| compound | symmetry | case | method | a-axis length [Å] | lattice parameter b [Å] | cell parameter along the c axis [Å] | ρ [g/cm3] | average nearest-neighbor distance ⟨d_NN⟩ [Å] | mean Pt-site bond distance (CN = 8) [Å] |
|---|---|---|---|---|---|---|---|---|---|
| V4Pt | Fmmm | at 12 GPa | r²SCAN | 3.127 | 4.212 | 19.78 | 10.17 | 2.488 | 2.607 |